According to ωB97X-D3(BJ), an intermediate in the gas-phase formation of TaClF4 and AlCl2F from TaF5 and AlCl3 via ligand exchange (S = 0, new bonds formed and old bonds not yet broken) has a ΔS with respect to the free reactants at 298 K and 1 bar of -164.7 J/(mol K) and a Hirshfeld fragment charge (first reactant) of 0.01 e.
According to ωB97X-D3(BJ), an intermediate complex in the gas-phase insertion reaction of AlH(CH3)2 with SiCl2 forming Al(SiHCl2)(CH3)2 (singlet, both breaking and forming bonds present, off the reaction path) has a ΔS with respect to the free reactants at 298 K and 1 bar of -168.4 J/(mol K), a r(Al–Cl) for the extra bond linking the two reactants of 2.27 Å, an Al-Cl Mayer bond order (extra bond between the reactants) of 0.65 and a Hirshfeld fragment charge (first reactant) of 0.04 e.